Hg2CuTi-type CoMn$_{2}$Ge, (001) in-plane biaxial strain of -2.25% | PBEsol+SOC | mean density of states in a window of roughly ±0.2 eV centred on E$_{F}$: 0.782 states/eV per atom | largest atomic spin magnetic moment: 2.573 μ_B | maximum absolute local orbital moment: 0.024 μ_B
Zr$_{3}$GeN [#63] | PET-OMAD-S (machine-learned potential) | G$_{VRH}$: 88.45 GPa | modulus of elasticity (Hill average): 220.6 GPa | ν$_{VRH}$: 0.247 | longitudinal acoustic velocity (polycrystalline average): 6.009 km/s | shear sound speed (polycrystalline): 3.484 km/s | θ$_{D}$ from elastic constants: 452.9 K
PbMg2ZnSe4 [Pm] | DFT-HSE06 | calculated VBM–CBM gap: 1.69 eV
Zn$_{3}$Au$_{2}$Ni$_{3}$ [#115] | DFT-PBEsol | volume per atom: 13.0 Å³/atom
Ba2GaNbO6 [P4/mmm] | DFT-PBEsol (remark: doubtful) | average electron effective mass: 0.41 m0
BaSrAl4Se4Te4 [C222, orthorhombic] | PET-MAD-S 1.6 (machine-learned potential) | enthalpy of formation: -1.27 eV per atom
C$_{3}$H$_{12}$AlN [#160], fixed C$_{3}$H$_{12}$GaN cell | MS-PBEl | calculated E$_{g}$^dir: 6.179 eV
Ni$_{5}$Ru [#38], under biaxial strain of +3.6% in the (010) plane, other dimensions fixed | DFT-PBEsol | mean density of states in a window of roughly ±0.2 eV centred on E$_{F}$: 1.787 states/eV per atom | spin polarization ratio near the Fermi energy: -51.96 % | largest atomic spin magnetic moment: 0.792 μ_B | strain energy: 42.91 meV/atom | mean in-plane stress (negative in compression): 15.96 GPa
NbCr2MnO8 [Cm] | DFT-HSE06 | largest atomic spin magnetic moment: 2.751 μ_B
Sc$_{4}$SrCaO$_{8}$ [#162] | DFT-PBEsol | lowest Γ-point phonon frequency excluding acoustic modes (imaginary reported as negative): -152.5 cm^-1
NbSe$_{2}$Cl$_{2}$, atomically thin sheet, uniaxially strained in-plane by +2%, normal to a shortest lattice vector | DFT-r2SCAN | average electron effective mass: 1.58 m0
HfSrSb$_{2}$ [#166] | DFT-PBEsol | volume per atom: 28.8 Å³/atom